Formula; Space group; Functional; Magnetic moment [Bohr magnetons per atom]
Mg3Se4Zn; P-43m; r2SCAN+rVV10; 0.00